First-principles data

When rhombohedral BiFeO3(11-20) covered by fcc Ag(110) is calculated with r²SCAN+rVV10 with HSE06 band edges (remark: this method failed a lab check: a barrier's change between two metals on one substrate), the electron barrier is 0.99 eV and the hole barrier is 2.39 eV.
We ran r²SCAN+rVV10 on R-3m As(0001) on I41/amd HfSiO4(101) (remark: this method failed a lab check: work of separation) and found that its work of separation is 0.57 J/m².
When Fm-3m PbSe(110) on R-3 MgPSe3(0001) is calculated with r²SCAN+rVV10, the work of separation is 0.27 J/m², the shortest distance across is 3.52 Å and the interface dipole is 0.12 eV.
We ran r²SCAN+rVV10 with HSE06 band edges on cubic SrTiO3(110) covered by cubic V3Sn(110) (remark: this method failed a lab check: a barrier's change between two metals on one substrate) and found that its electron barrier is 0.09 eV and its hole barrier is 3.25 eV.